Nb6Mo5Rh(001) surface (Immm) (13.5 Å film) was studied in hybrid DFT (HSE06), where its calculated bandgap equals 0.00 eV.
A sheet of OsOF3 (Cmcm) (2 layers) was studied in rev-vdW-DF2, where its calculated bandgap equals 0.00 eV.
Ba3PbO4 (Amm2) was studied in rSCAN, where its calculated bandgap equals 2.07 eV.
Fe2NiAs (I-4) was studied in PBEsol+DMFT, where its calculated bandgap equals 0.00 eV.